We ran DFT (r2SCAN) on triclinic As32 Be1 Mg15 Si15 Sn1(101) surface (P1, No. 1) and found that its surface energy is 0.75 J/m².
We ran DFT (r2SCAN) on tetragonal ordered Cd0.5Zn0.5O(201) surface (P4_12_12, No. 92) and found that its surface energy is 0.91 J/m².
When hexagonal As3 Mn3 V2(10-10) surface (P6_3/mcm, No. 193) is calculated with r2SCAN+rVV10, the surface energy is 1.00 J/m².
We ran r2SCAN+rVV10 on trigonal Be3 Te4 Zn1(21-30) surface (P3m1, No. 156) and found that its surface energy is 0.46 J/m².
When hexagonal B8 Be6 Mo6 W1(10-11) surface (P6_3/m, No. 176) is calculated with DFT (r2SCAN), the surface energy is 2.56 J/m².
We ran DFT (r2SCAN) on monoclinic Al1 Nb1 O3(001) surface (P2_1, No. 4) and found that its surface energy is 1.57 J/m².
When the (001) surface of Ag47SbS24 (Amm2) (another cut) is calculated with DFT (r2SCAN), the surface energy is 0.27 J/m².
When trigonal Al2 C7 Mg2 O3 Si6(01-11) surface (P-3m1, No. 164) is calculated with r2SCAN+rVV10, the surface energy is 3.06 J/m².
We ran DFT (r2SCAN) on trigonal Nb6 O11 Si2(0001) surface (P-3m1, No. 164) and found that its surface energy is 1.27 J/m².
We ran r2SCAN+rVV10 on orthorhombic Ba2 F1 In1 Sb2(203) surface (P2_12_12_1, No. 19) and found that its surface energy is 0.67 J/m².
When hexagonal Cl1 K1 Xe34(21-31) surface (P-6m2, No. 187) is calculated with r2SCAN+rVV10 (remark: perhaps lowered by a distortion), the surface energy is 0.09 J/m².
When rhombohedral Mo2 Sc1 Tc2 Ti2(0001) surface (R-3m, No. 166) is calculated with DFT (r2SCAN), the surface energy is 2.47 J/m².